Calculated properties

[rev-vdW-DF2//r2SCAN+rVV10] amorphous SiO₂ surface bearing 4.1 OH groups per nm², reaction O-H* + Hf(NEtMe)4 → O-Hf(NEtMe)3* + HNEtMe (Hf(NEtMe)4 = tetrakis(ethylmethylamido)hafnium) at a full inhibitor layer of (dimethylamino)trimethylsilane (bound by SiMe3(NMe2) + H* → SiC3H9* + C2H7N; 2.8 per nm²), less one molecule per cell,, 1.45 nm² periodic slab model (remark: not checked against measurements; one patch of a glass that a learned potential made; the slab has a lower form): ΔEr for forming the adsorbed products from the non-interacting reactants = -1.43 eV, overall reaction energy, separated reactants to separated products = -0.83 eV
[harmonic transition-state theory on r2SCAN+rVV10//rev-vdW-DF2] the reaction BH2OH* → BH2* + OH* on Ru(0001) (remark: the same calculation in rev-vdW-DF2 missed its lab check on barriers): log₁₀ of the forward rate constant kf (s⁻¹) at 200 °C = -2.1, log₁₀ of the forward rate constant kf (s⁻¹) at 300 °C = 0.6, log₁₀ of the forward rate constant kf (s⁻¹) at 400 °C = 2.5, log10 kb (s⁻¹ per site, unit coverages) at 300 °C = 6.3, log₁₀ of the surface reaction probability per collision from the gas phase at 300 °C = 0.0
[r2SCAN+rVV10 with PBEsol's Born charges and ε∞] anatase TiO2 with 2 Sc for Ti and 1 O vacancy in 8 formula units, lowest arrangement found, stress-free, space group P1, the ideal anatase cell's axes a ≤ b, single domain at 0 K and fixed strain (remark: this method missed its lab check; the anatase cell is probably only metastable; the anatase cell is partly reconstructed): Tr(ε_static)/3 = 22.2, static dielectric tensor component εaa = 18.7, static permittivity εb = 25.8, static relative permittivity along the c axis = 22.1
[DFT-r2SCAN] a-InGaZnO₄ (cooling rate 3 K/ps), Ga atom (neighbours O at 1.82, 1.84 and 1.88 Å; nearest metal Ga at 2.58 Å; 1.98 Å from the defect) with the most spin in its sphere at an O vacancy (charge +1; the missing O was bonded to 3 Ga; nearest metals Ga at 1.8 Å, Ga at 2.0 Å, Ga at 2.4 Å, Ga at 2.8 Å and Zn at 3.4 Å) (remark: a learned potential made the glass; this form is never the stable one in HSE06): atomic s spin population ρs in the PAW sphere = 0.077 electrons, p-orbital spin population in the atom's PAW sphere = 0.115 electrons, spin-up minus spin-down d occupation in the atom's PAW sphere = 0.011 electrons
[PBE0-D3(BJ)//ωB97X-D3(BJ)] gas-phase ion-pair formation e⁻ + Ag(dmae) → Ag⁻ + dmae⁺ (rearranged) + e⁻, dmae: 2-dimethylaminoethoxo (remark: not checked against measurements): minimum energy thermochemically required for the reaction at 0 K = 5.82 eV
[r2SCAN on HSE06 geometries] 4H-SiC (P6₃mc), (Oᵢ + Cᵢ) complex, 4H polytype, charge +1, spin 1/2, about Cs symmetry, nucleus: Si with 4 C at 1.86 to 1.88 Å, 2.76 Å from the atom with the most spin, mean of 2 alike: Voronoi spin population of the atom = 0.038 electrons
[DFT-r2SCAN] alpha-Al2O3 (R-3c), C on Al's site next to N on O's site, charge -2, C1 symmetry: carbon–nitrogen bond distance in the defect center = 1.218 Å, total spin moment m_spin = 0 μ_B
[RPBE on rescaled r2SCAN geometries] Ni2 Si1 (Pnma), Cᵢ center, lowest-energy site, C coordinated by 2 Si and 4 Ni, C referenced to diamond (remark: not checked against measurements): solution energy without ZPE correction = 2.61 eV
[TASK on r2SCAN geometries] Si3Ge (P-4m2) with Te on 12.5% of the Ge sites (1.5×10²¹ cm⁻³), ordered alloy, periodic array of neutral dopants, at the undoped r2SCAN lattice, no spin-orbit coupling (remark: the same calculation in HSE06 missed its lab check): calculated ΔEg on doping (host-like band edges) = -0.460 eV
[rev-vdW-DF2] adsorbate-free Co(0001) surface, ordered monolayer of the phosphonic acid C8H19O3P (R-PO(OH)2 → RPO3H* + ½ H2, R = octyl), grafting density 3.17 molecules/nm², 1 per simulation cell (remark: this kind of calculation missed its lab check): coating thickness t (highest atom of the surface before coating to highest atom of the monolayer, H ignored) = 8.6 Å
[RPBE//rev-vdW-DF2] P adlayer on the Al-terminated RuAl(100) surface, periodic surface cell of 1.07 square nanometres (remark: not checked against measurements; at best metastable in rev-vdW-DF2): E_f per adsorbate at 14.9 nm⁻² (average, referenced to PH₃(g) and H₂(g)) = -0.03 eV
[rev-vdW-DF2//r2SCAN+rVV10] amorphous Si3N4 with 4.3 NH2 and 4.3 NH per nm², reaction CHO2* + H* → H2 + CO2* at a full inhibitor layer of HCOOH (bound by HCOOH + NH2* → CHO2* + NH3; 4.3 per nm²), 1.16 nm² cell (remark: r2SCAN+rVV10 missed its lab check on layers' densities and losses; its edge-sharing tetrahedra may be unusually reactive; one patch of a glass that a learned potential made; the slab has a lower form): activation energy = 3.45 eV, reaction energy to the separated products = 1.89 eV
[r2SCAN+rVV10] unsupported slab model of β-Ga₂O₃(001) built from 6 cation layers of the C2/m crystal, indexed on a 12.2 × 3.0 × 5.8 Å cell, 2×1 cell, with 1 × (O replaced by 2 F) on each face per 37 Å² cell (remark: not checked against measurements): cation layer 1 effective coordination number (layers numbered from the surface, mean of top and bottom) = 4.8, cation layer 2 effective coordination number (layers numbered from the surface, mean of top and bottom) = 4.9, cation layer 3 effective coordination number (layers numbered from the surface, mean of top and bottom) = 4.9
[DFT-r2SCAN] amorphous 2:2:1 indium-gallium-zinc oxide, O atom (bonded to 2 Ga and 1 Zn; 2.87 Å from the defect) at interstitial H (charge -1; as H on metal; nearest metals Ga at 1.8 Å, Zn at 1.9 Å, In at 2.0 Å, Ga at 3.3 Å and Zn at 3.7 Å) (remark: not checked against measurements; a learned potential made the glass; usually not the lowest form at this charge; without the cell's charged background, about 0.2 eV higher per unit of positive charge; with the core hole its sign may differ): initial-state oxygen 1s core-electron binding energy minus its mean value in the film without defects = -0.60 eV, O 1s binding energy shift in the initial-state approximation, relative to the same atom without the defect = -0.06 eV
[RPA+rSE@PBEsol//r2SCAN+rVV10] adsorbed HCl on fluorinated bixbyite-phase In₂O₃(111) with a bridging F density of 3.4 nm⁻², undissociated, 0.56 molecules/nm² (remark: not checked against measurements; at best metastable, as a reacted form is lower in r2SCAN+rVV10): Ead (negative values indicate attraction to the surface) = -0.21 eV
[HSE06 ΔSCF on r2SCAN geometries] amorphous Ga-Zn oxide (Ga:Zn = 1:2), Zn atom (with a share of the trapped electrons; neighbours O at 1.95, 1.98 and 1.98 Å; nearest metal Zn at 2.59 Å; 2.32 Å from the defect) at interstitial H (charge -1; as a hydroxyl; nearest metals Zn at 2.3 Å, Zn at 2.4 Å, Ga at 2.6 Å, Ga at 2.6 Å and Ga at 2.9 Å) (remark: not checked against measurements; a learned potential made the glass; metals trap two of the electrons, and in HSE06 such forms are almost never as stable as charge +1; without the cell's charged background, about 0.2 eV higher per unit of positive charge): XPS chemical shift ΔEb of the Zn 2p level relative to its mean in the defect-free film = 0.27 eV
[r2SCAN+rVV10] AlF₃/α-AlF₃(011̄2) with one AlF₃ unit added, ligand transfer F* + SiCl4 → Cl* + SiFCl3, which hands Cl to the added Al atom (originally bonded to 5 F; already with 1 Cl in place of as many F), in-plane supercell area: 1.92 nm2: ZPE correction to the activation energy from the adsorbed state = -0.02 eV, ZPE correction to the transition-state energy (vs. separated reactants) = 0.00 eV, zero-point correction to the adsorption energy before reaction = 0.02 eV, zero-point energy correction to the reaction energy, from separated reactants to separated products = 0.00 eV
[DFT-PBEsol] wurtzite AlN co-doped with Ca (8.33% of cation sites) and Hf (8.33% of cation sites), (0001) film, -2% biaxial strain, one Al₄₀Ca₄Hf₄N₄₈ SQS (remark: not checked against measurements): static k value perpendicular to the c-axis at fixed strain = 9.06, static dielectric constant parallel to c at constant strain, ε∥^S = 11.17
[DFT-r2SCAN] N DB with two Si back bonds near the Si₃N₄/(111) Si interface, 0.8 angstroms inside the Si₃N₄ (amorphous) from interface 1 (remark: one site in one model; a nearby site is lower; a lower state of another sort isn't counted; the same calculation in HSE06 missed its lab check): spacing of the (q/q−1) and (q+1/q) charge transition levels, U_eff = ε(q/q−1) − ε(q+1/q), at q = 0 = 1.56 eV
[r2SCAN+rVV10] clean molybdenum (110) surface, reaction H2 → H* + H* (dissociative adsorption), 1.12 nm² simulation cell: Bader atomic charge Q(Mo) of the reacting atom in the transition-state structure = 0.15 e
[rev-vdW-DF2] CF2O adsorbed on Ir(211) (remark: this method missed its lab check on binding energies): adsorption free energy in the harmonic approximation at 200 °C and 10 Pa = 0.16 eV, adsorption free energy in the harmonic approximation at 300 °C and 10 Pa = 0.42 eV, adsorption free energy in the harmonic approximation at 400 °C and 10 Pa = 0.67 eV
[DFT-PBEsol] Rh6 cluster on Cu(100), minimum-energy configuration found, non-reacted with the surface (remark: the same calculation in r2SCAN+rVV10 missed its lab check): cluster binding energy per atom vs. separated adatoms on the surface (positive = bound) = 0.85 eV, reaction energy for cluster(N) → cluster(N−1) + isolated adatom, all adsorbed = 1.61 eV, energy per atom relative to the bulk metal = 0.96 eV, cluster binding energy per atom with respect to atoms in vacuum (> 0 if bound) = 5.71 eV, energy cost of dividing into two surface-bound clusters with 3 and 3 atoms = 1.98 eV
[r2SCAN + a Boltzmann size-effect model] Ge1 Ni2 Sr1 (P6₃/mmc), (112̄0)-oriented single crystal, current direction [11̄00], completely diffuse boundary scattering at the surfaces (remark: not checked against measurements; its bulk resistivity comes from a calculation that missed its lab check): ρ(295 K) of a square wire, w = h = 5 nm = 16.9 μΩ-cm, ρ(295 K) of a square wire, w = h = 10 nm = 12.5 μΩ-cm, ρ(295 K) of a square wire, w = h = 20 nm = 10.1 μΩ-cm
[HSE06 on r2SCAN geometries] amorphous 1:2:1 indium-gallium-zinc oxide, O atom (bonded to 1 In and 3 Zn; 3.19 Å from the defect) at an O vacancy holding one H (charge +1; as H on metal; the missing O was bonded to 1 In, 1 Ga and 1 Zn; nearest metals Ga at 1.7 Å, Zn at 1.9 Å, In at 2.9 Å, Zn at 3.5 Å and Ga at 3.5 Å) (remark: such values missed their lab check; a learned potential made the glass; includes a lasting rearrangement of the glass): C_Q (e²qQ/h) of ¹⁷O = -1.75 MHz